Relaxed structures from a DFT study of Ru on Si's site at the 90° Shockley partial in Si (Fd-3m)

They can include metastable forms and reference structures, such as a clean host or a free molecule. Learned potentials proposed many of the starting structures, and made any amorphous part.

The defect in the dipole's cell (RuSi575), relaxed in r2SCAN:
576
Lattice="18.8433 -18.9121 -0.0004 21.0148 18.9121 -0.0003 0 0 15.3992" pbc="T T T"
Si 23.083 -12.992 0.045
Si 18.671 -12.201 0.042
Si 25.255 -12.158 0.035
Si 11.93 -9.847 0.035
Si 14.169 -9.047 0.001
Si 9.705 -5.787 0.049
Si 30.718 5.798 0.049
Si 26.25 9.059 0.004
Si 21.781 9.856 0.008
Si 28.492 9.859 0.037
Si 15.17 12.169 0.036
Si 21.753 12.213 0.041
Si 17.342 13.004 0.045
Si 21.006 -16.153 0.107
Si 16.554 -15.348 0.097
Si 16.455 -12.988 0.051
Si 7.475 -6.654 0.055
Si 9.694 -3.371 0.07
Si 31.777 -2.886 0.128
Si 5.066 -2.748 0.112
Si 35.357 2.759 0.111
Si 8.648 2.898 0.128
Si 30.728 3.382 0.069
Si 4.339 3.567 0.104
Si 32.949 6.666 0.054
Si 23.968 12.998 0.052
Si 17.241 15.356 0.103
Si 23.87 15.358 0.097
Si 19.418 16.16 0.107
Si 37.944 -0.394 0.2
Si 2.479 0.401 0.2
Si 4.737 -0.393 0.265
Si 35.686 0.403 0.264
Si 31.334 -0.607 0.534
Si 9.089 0.619 0.534
Si 29.063 -0.617 1.421
Si 11.36 0.629 1.422
Si 15.744 -0.396 1.687
Si 22.416 -0.384 1.747
Si 18.006 0.395 1.748
Si 24.678 0.407 1.685
Si 26.371 -5.923 1.839
Si 26.433 -3.584 1.798
Si 13.149 -3.473 1.822
Si 19.902 -3.54 1.822
Si 28.648 -2.899 1.781
Si 15.449 -2.741 1.815
Si 22.138 -2.733 1.811
Si 18.286 2.744 1.811
Si 24.974 2.752 1.814
Si 11.777 2.911 1.782
Si 27.274 3.485 1.822
Si 13.992 3.597 1.799
Si 20.521 3.551 1.822
Si 14.056 5.935 1.839
Si 15.294 -9.837 1.931
Si 21.947 -9.844 1.916
Si 28.522 -9.797 1.861
Si 17.526 -9.054 1.917
Si 24.144 -9.037 1.904
Si 30.739 -6.787 1.857
Si 17.56 -6.691 1.874
Si 24.165 -6.692 1.862
Si 13.085 -5.853 1.879
Si 19.793 -5.899 1.863
Si 20.63 5.909 1.864
Si 27.338 5.865 1.88
Si 16.262 6.705 1.862
Si 22.857 6.706 1.883
Si 9.687 6.799 1.857
Si 16.291 9.048 1.909
Si 11.907 9.809 1.862
Si 18.493 9.86 1.918
Si 25.124 9.852 1.94
Si 17.693 -16.142 2.03
Si 19.891 -15.349 2.023
Si 13.091 -13.015 1.985
Si 19.786 -12.993 1.973
Si 15.318 -12.208 1.97
Si 21.983 -12.198 1.963
Si 10.814 -9.024 1.961
Si 10.827 -6.619 1.962
Si 32.918 -5.981 1.966
Si 6.318 -5.886 1.985
Si 32.858 -3.649 2.04
Si 6.243 -3.515 2.024
Si 34.987 -2.757 2.039
Si 8.464 -2.648 2.032
Si 31.958 2.66 2.031
Si 5.437 2.767 2.04
Si 34.179 3.524 2.023
Si 7.566 3.66 2.041
Si 7.508 5.992 1.966
Si 29.596 6.631 1.961
Si 29.61 9.035 1.961
Si 22.876 9.081 1.956
Si 18.441 12.211 1.963
Si 25.108 12.219 1.969
Si 20.64 12.993 1.972
Si 20.534 15.356 2.025
Si 22.73 16.148 2.03
Si 1.407 -0.403 2.118
Si 39.014 0.41 2.117
Si 34.619 -0.41 2.213
Si 5.804 0.419 2.214
Si 8.085 -0.311 2.393
Si 32.339 0.322 2.393
Si 12.374 -0.304 3.417
Si 28.049 0.316 3.416
Si 25.754 -0.393 3.586
Si 14.668 0.406 3.587
Si 29.651 -3.746 3.732
Si 16.552 -3.538 3.746
Si 23.204 -3.528 3.739
Si 18.814 -2.75 3.743
Si 25.426 -2.737 3.715
Si 12.024 -2.646 3.739
Si 19.084 -0.399 3.679
Si 21.339 0.411 3.678
Si 14.999 2.749 3.715
Si 28.398 2.658 3.739
Si 21.609 2.762 3.743
Si 17.221 3.54 3.739
Si 23.871 3.55 3.745
Si 10.774 3.758 3.732
Si 18.639 -9.841 3.847
Si 25.227 -9.824 3.834
Si 20.854 -9.048 3.836
Si 27.424 -9.048 3.788
Si 14.198 -6.666 3.808
Si 20.886 -6.689 3.793
Si 27.426 -6.728 3.768
Si 29.645 -6.051 3.77
Si 16.453 -5.901 3.793
Si 23.1 -5.885 3.782
Si 17.326 5.897 3.781
Si 23.972 5.911 3.792
Si 10.781 6.063 3.77
Si 13 6.74 3.768
Si 19.544 6.703 3.793
Si 26.225 6.679 3.808
Si 13.006 9.06 3.789
Si 19.618 9.071 3.837
Si 15.204 9.836 3.834
Si 16.554 -15.348 3.947
Si 16.455 -12.988 3.901
Si 23.082 -12.992 3.895
Si 18.671 -12.201 3.892
Si 25.255 -12.158 3.885
Si 11.929 -9.847 3.885
Si 14.169 -9.047 3.851
Si 7.474 -6.655 3.904
Si 9.705 -5.787 3.899
Si 9.695 -3.371 3.919
Si 30.728 3.382 3.919
Si 30.718 5.798 3.899
Si 32.949 6.666 3.904
Si 26.256 9.06 3.852
Ru 21.787 9.854 3.851
Si 28.494 9.858 3.885
Si 15.172 12.17 3.886
Si 21.75 12.17 3.892
Si 17.344 13.003 3.895
Si 23.969 12.98 3.901
Si 23.862 15.35 3.947
Si 21.005 -16.153 3.956
Si 31.778 -2.886 3.978
Si 5.062 -2.755 3.962
Si 37.944 -0.393 4.049
Si 2.478 0.401 4.049
Si 35.358 2.759 3.961
Si 8.648 2.897 3.978
Si 4.339 3.567 3.954
Si 17.242 15.355 3.954
Si 19.419 16.161 3.957
Si 4.734 -0.397 4.114
Si 35.686 0.403 4.114
Si 31.334 -0.607 4.384
Si 9.09 0.619 4.384
Si 29.063 -0.617 5.271
Si 11.36 0.629 5.272
Si 15.744 -0.396 5.536
Si 24.678 0.407 5.536
Si 26.433 -3.584 5.648
Si 28.648 -2.898 5.631
Si 22.416 -0.384 5.597
Si 18.006 0.395 5.597
Si 11.777 2.911 5.631
Si 13.992 3.597 5.648
Si 28.522 -9.797 5.711
Si 30.74 -6.787 5.707
Si 17.56 -6.691 5.723
Si 24.165 -6.692 5.711
Si 13.085 -5.853 5.729
Si 19.793 -5.899 5.713
Si 26.371 -5.923 5.689
Si 13.148 -3.473 5.672
Si 19.901 -3.54 5.672
Si 15.449 -2.741 5.665
Si 22.138 -2.733 5.66
Si 18.285 2.744 5.66
Si 24.973 2.753 5.664
Si 27.274 3.485 5.672
Si 20.52 3.55 5.671
Si 14.056 5.935 5.688
Si 20.628 5.908 5.712
Si 27.338 5.865 5.728
Si 16.263 6.705 5.711
Si 22.854 6.704 5.709
Si 9.687 6.799 5.707
Si 16.291 9.048 5.75
Si 22.878 9.081 5.732
Si 11.907 9.809 5.711
Si 13.091 -13.015 5.835
Si 19.786 -12.993 5.823
Si 15.318 -12.208 5.82
Si 21.984 -12.198 5.813
Si 15.294 -9.837 5.781
Si 21.948 -9.844 5.766
Si 17.526 -9.054 5.767
Si 10.814 -9.024 5.811
Si 24.144 -9.037 5.754
Si 10.827 -6.619 5.812
Si 32.918 -5.981 5.816
Si 6.318 -5.886 5.835
Si 7.508 5.992 5.816
Si 29.596 6.631 5.812
Si 29.61 9.036 5.811
Si 18.494 9.862 5.767
Si 25.125 9.851 5.774
Si 18.442 12.212 5.815
Si 25.107 12.219 5.822
Si 20.64 12.999 5.823
Si 17.693 -16.142 5.88
Si 19.891 -15.349 5.873
Si 32.858 -3.649 5.89
Si 6.243 -3.514 5.874
Si 34.987 -2.757 5.889
Si 8.464 -2.648 5.88
Si 31.958 2.66 5.88
Si 5.437 2.767 5.888
Si 34.179 3.524 5.873
Si 7.566 3.66 5.89
Si 20.533 15.359 5.874
Si 22.73 16.149 5.88
Si 1.407 -0.402 5.967
Si 39.014 0.41 5.967
Si 34.619 -0.41 6.063
Si 5.803 0.419 6.062
Si 8.085 -0.311 6.243
Si 32.339 0.322 6.243
Si 12.374 -0.304 7.267
Si 28.049 0.316 7.266
Si 25.754 -0.394 7.436
Si 14.669 0.406 7.436
Si 19.083 -0.398 7.528
Si 21.339 0.41 7.528
Si 27.424 -9.048 7.638
Si 20.886 -6.689 7.643
Si 27.426 -6.728 7.618
Si 29.645 -6.051 7.62
Si 16.453 -5.901 7.643
Si 23.1 -5.885 7.631
Si 29.651 -3.746 7.582
Si 16.552 -3.538 7.596
Si 23.204 -3.528 7.589
Si 18.814 -2.75 7.593
Si 25.426 -2.737 7.565
Si 12.024 -2.646 7.589
Si 14.998 2.749 7.565
Si 28.398 2.658 7.589
Si 21.609 2.762 7.592
Si 17.22 3.54 7.588
Si 23.868 3.554 7.591
Si 10.774 3.758 7.582
Si 17.325 5.897 7.632
Si 23.967 5.921 7.639
Si 10.781 6.063 7.62
Si 13.001 6.74 7.618
Si 19.539 6.701 7.641
Si 13.008 9.06 7.636
Si 23.083 -12.992 7.744
Si 18.671 -12.201 7.741
Si 25.256 -12.158 7.735
Si 11.93 -9.847 7.735
Si 18.639 -9.841 7.697
Si 25.227 -9.824 7.684
Si 14.169 -9.047 7.701
Si 20.854 -9.048 7.686
Si 14.198 -6.666 7.658
Si 9.706 -5.787 7.749
Si 30.717 5.798 7.748
Si 26.223 6.68 7.656
Si 19.571 9.059 7.688
Si 26.253 9.059 7.7
Si 15.206 9.836 7.682
Si 21.779 9.857 7.689
Si 28.493 9.86 7.733
Si 15.171 12.169 7.735
Si 21.752 12.214 7.742
Si 17.342 13.004 7.745
Si 21.006 -16.152 7.805
Si 16.554 -15.348 7.797
Si 16.455 -12.988 7.751
Si 7.475 -6.654 7.754
Si 9.695 -3.37 7.769
Si 31.777 -2.885 7.827
Si 5.066 -2.748 7.812
Si 35.357 2.759 7.811
Si 8.648 2.897 7.827
Si 30.728 3.382 7.769
Si 4.339 3.567 7.803
Si 32.949 6.666 7.754
Si 23.968 12.998 7.75
Si 17.242 15.357 7.804
Si 23.87 15.358 7.797
Si 19.418 16.163 7.807
Si 37.943 -0.392 7.899
Si 2.479 0.402 7.898
Si 4.737 -0.392 7.964
Si 35.686 0.404 7.965
Si 31.334 -0.607 8.233
Si 9.089 0.619 8.233
Si 29.063 -0.616 9.121
Si 11.36 0.628 9.121
Si 15.745 -0.395 9.386
Si 22.416 -0.384 9.447
Si 18.007 0.396 9.447
Si 24.677 0.41 9.384
Si 26.371 -5.923 9.539
Si 26.433 -3.584 9.498
Si 13.149 -3.472 9.522
Si 19.901 -3.54 9.522
Si 28.648 -2.898 9.481
Si 15.45 -2.74 9.515
Si 22.138 -2.733 9.51
Si 18.286 2.745 9.51
Si 24.972 2.757 9.513
Si 11.776 2.91 9.481
Si 27.273 3.486 9.521
Si 13.991 3.596 9.498
Si 20.522 3.552 9.521
Si 14.054 5.935 9.539
Si 15.294 -9.837 9.631
Si 21.948 -9.844 9.616
Si 28.523 -9.797 9.56
Si 17.526 -9.054 9.617
Si 24.144 -9.037 9.604
Si 30.739 -6.787 9.556
Si 17.56 -6.69 9.573
Si 24.166 -6.692 9.561
Si 13.085 -5.853 9.579
Si 19.793 -5.899 9.563
Si 20.63 5.911 9.562
Si 27.336 5.866 9.578
Si 16.26 6.704 9.561
Si 22.862 6.705 9.571
Si 9.687 6.799 9.557
Si 16.283 9.048 9.605
Si 22.898 9.067 9.614
Si 11.908 9.809 9.56
Si 25.129 9.85 9.629
Si 18.478 9.855 9.617
Si 17.694 -16.141 9.729
Si 19.891 -15.349 9.722
Si 13.091 -13.015 9.685
Si 19.786 -12.993 9.672
Si 15.318 -12.208 9.67
Si 21.984 -12.198 9.663
Si 10.813 -9.024 9.66
Si 10.827 -6.619 9.662
Si 32.918 -5.981 9.665
Si 6.318 -5.886 9.684
Si 32.858 -3.649 9.74
Si 6.244 -3.513 9.724
Si 34.986 -2.756 9.739
Si 8.465 -2.648 9.731
Si 31.958 2.66 9.73
Si 5.438 2.769 9.739
Si 34.179 3.525 9.723
Si 7.567 3.661 9.74
Si 7.508 5.992 9.666
Si 29.595 6.631 9.661
Si 29.608 9.036 9.66
Si 18.442 12.209 9.663
Si 25.105 12.22 9.67
Si 20.638 13.005 9.673
Si 20.532 15.36 9.724
Si 22.73 16.153 9.73
Si 1.409 -0.399 9.818
Si 39.015 0.411 9.817
Si 34.619 -0.41 9.913
Si 5.804 0.422 9.913
Si 8.085 -0.311 10.093
Si 32.338 0.323 10.093
Si 12.374 -0.304 11.116
Si 28.049 0.316 11.116
Si 25.754 -0.391 11.285
Si 14.669 0.406 11.286
Si 29.651 -3.746 11.432
Si 16.552 -3.538 11.446
Si 23.204 -3.528 11.439
Si 18.814 -2.749 11.443
Si 25.425 -2.736 11.414
Si 12.025 -2.645 11.439
Si 19.084 -0.398 11.379
Si 21.339 0.41 11.378
Si 14.998 2.75 11.415
Si 28.397 2.658 11.439
Si 21.609 2.762 11.442
Si 17.221 3.54 11.439
Si 23.87 3.552 11.446
Si 10.773 3.758 11.432
Si 18.639 -9.841 11.547
Si 25.228 -9.824 11.534
Si 20.854 -9.048 11.535
Si 27.425 -9.049 11.488
Si 14.198 -6.666 11.508
Si 20.886 -6.689 11.493
Si 27.426 -6.728 11.468
Si 29.645 -6.052 11.469
Si 16.453 -5.901 11.493
Si 23.1 -5.885 11.481
Si 17.325 5.897 11.481
Si 23.969 5.916 11.493
Si 10.78 6.063 11.47
Si 12.999 6.74 11.468
Si 19.539 6.701 11.492
Si 26.224 6.679 11.508
Si 13.003 9.06 11.488
Si 19.572 9.06 11.536
Si 15.199 9.836 11.534
Si 21.784 9.855 11.547
Si 16.554 -15.348 11.647
Si 16.456 -12.988 11.601
Si 23.083 -12.991 11.594
Si 18.671 -12.201 11.591
Si 25.256 -12.158 11.585
Si 11.928 -9.847 11.585
Si 14.168 -9.047 11.551
Si 7.474 -6.654 11.604
Si 9.705 -5.786 11.598
Si 9.695 -3.37 11.619
Si 30.727 3.383 11.618
Si 30.716 5.799 11.598
Si 32.948 6.666 11.604
Si 26.253 9.059 11.551
Si 28.493 9.859 11.585
Si 15.17 12.169 11.585
Si 21.753 12.214 11.591
Si 17.343 13.003 11.595
Si 23.968 12.999 11.601
Si 23.869 15.359 11.647
Si 21.006 -16.151 11.656
Si 31.777 -2.886 11.677
Si 5.066 -2.748 11.662
Si 37.944 -0.391 11.748
Si 2.48 0.403 11.749
Si 35.357 2.76 11.661
Si 8.647 2.897 11.677
Si 4.34 3.568 11.653
Si 17.241 15.355 11.653
Si 19.417 16.164 11.656
Si 4.737 -0.392 11.814
Si 35.686 0.404 11.814
Si 31.334 -0.607 12.083
Si 9.089 0.619 12.083
Si 29.063 -0.617 12.971
Si 11.36 0.628 12.971
Si 15.745 -0.395 13.236
Si 24.678 0.409 13.236
Si 26.433 -3.584 13.347
Si 28.648 -2.899 13.331
Si 22.416 -0.384 13.297
Si 18.007 0.396 13.297
Si 11.776 2.91 13.331
Si 13.991 3.596 13.348
Si 28.523 -9.797 13.412
Si 30.739 -6.787 13.406
Si 17.56 -6.69 13.423
Si 24.165 -6.692 13.411
Si 13.085 -5.853 13.428
Si 19.793 -5.899 13.413
Si 26.371 -5.923 13.388
Si 13.148 -3.472 13.372
Si 19.901 -3.54 13.371
Si 15.45 -2.74 13.365
Si 22.138 -2.733 13.36
Si 18.286 2.745 13.36
Si 24.972 2.755 13.365
Si 27.273 3.485 13.372
Si 20.522 3.552 13.372
Si 14.054 5.935 13.388
Si 20.63 5.911 13.414
Si 27.336 5.866 13.429
Si 16.26 6.704 13.412
Si 22.862 6.704 13.425
Si 9.687 6.799 13.407
Si 11.907 9.809 13.413
Si 13.091 -13.015 13.534
Si 19.786 -12.993 13.522
Si 15.318 -12.208 13.52
Si 21.984 -12.198 13.513
Si 15.294 -9.837 13.48
Si 21.948 -9.844 13.466
Si 17.526 -9.054 13.467
Si 10.813 -9.024 13.511
Si 24.144 -9.037 13.454
Si 10.827 -6.619 13.511
Si 32.918 -5.981 13.516
Si 6.318 -5.886 13.535
Si 7.508 5.992 13.516
Si 29.595 6.631 13.512
Si 16.283 9.048 13.454
Si 29.607 9.035 13.511
Si 22.898 9.066 13.47
Si 25.128 9.85 13.482
Si 18.479 9.855 13.466
Si 18.441 12.209 13.514
Si 25.105 12.22 13.52
Si 20.639 13.004 13.523
Si 17.693 -16.142 13.58
Si 19.891 -15.349 13.573
Si 32.858 -3.649 13.59
Si 6.244 -3.513 13.573
Si 34.987 -2.757 13.588
Si 8.465 -2.648 13.581
Si 31.958 2.66 13.58
Si 5.438 2.769 13.589
Si 34.179 3.525 13.573
Si 7.567 3.661 13.59
Si 20.533 15.36 13.572
Si 22.73 16.152 13.579
Si 1.409 -0.4 13.667
Si 39.015 0.41 13.667
Si 34.619 -0.41 13.763
Si 5.804 0.422 13.763
Si 8.085 -0.311 13.943
Si 32.338 0.323 13.943
Si 12.374 -0.304 14.966
Si 28.049 0.316 14.966
Si 25.755 -0.394 15.135
Si 14.668 0.406 15.136
Si 19.083 -0.398 15.228
Si 21.339 0.41 15.228
Si 27.423 -9.048 15.338
Si 20.886 -6.689 15.342
Si 27.426 -6.728 15.318
Si 29.645 -6.051 15.32
Si 16.453 -5.901 15.343
Si 23.1 -5.885 15.331
Si 29.651 -3.746 15.282
Si 16.552 -3.538 15.296
Si 23.204 -3.528 15.289
Si 18.814 -2.75 15.292
Si 25.426 -2.738 15.264
Si 12.024 -2.646 15.289
Si 14.998 2.749 15.264
Si 28.398 2.658 15.288
Si 21.609 2.761 15.293
Si 17.221 3.54 15.289
Si 23.869 3.552 15.298
Si 10.774 3.758 15.282
Si 17.326 5.896 15.331
Si 23.968 5.918 15.345
Si 10.781 6.064 15.32
Si 13 6.74 15.318
Si 19.539 6.701 15.344
Si 13.007 9.06 15.34
Si 18.639 -9.841 15.397
Si 25.227 -9.824 15.384
Si 20.854 -9.048 15.385
Si 14.198 -6.666 15.358
Si 26.223 6.68 15.36
Si 19.571 9.059 15.385
Si 15.206 9.836 15.386
